First-principles data

When the Hᵢ-Si_C complex in 4H-silicon carbide (h configuration on the C sublattice, M(q = 0) = 1 μ_B, M(q = -1) = 0 μ_B, with the q = -1 state metastable) is calculated with DD-r2SCAN + one-dimensional multiphonon theory with HSE06 coupling (remark: one charge is never the lowest (negative U); other routes probably dominate; such values missed their lab check badly, and real capture can be far faster), the direct multiphonon hole capture cross-section at 300 K, charge state -1 is 7e-18 cm².